First-principles data

| compound | case | method | remark | ΔE$_B$(Al 2p3/2) relative to the substrate line [eV] | initial-state Al 2p3/2 chemical shift referenced to the substrate signal [eV] | final-state relaxation term in BE(Al 2p3/2) − BE(substrate Al 2p3/2) [eV] |
|---|---|---|---|---|---|---|
| bare, unpassivated (0001) surface of the α polymorph of Al$_2$O$_3$ | surface Al atom (bonded to 3 O, and to C of the adsorbate; 0.3 Å above the adsorbate-free surface's top heavy atom) beside intact adsorbed thiophene, surface concentration Γ = 0.73 nm⁻² | r2SCAN ΔSCF on r2SCAN+rVV10 geometries | its lab check passed, but had no case like this | -0.18 | -0.36 | 0.18 |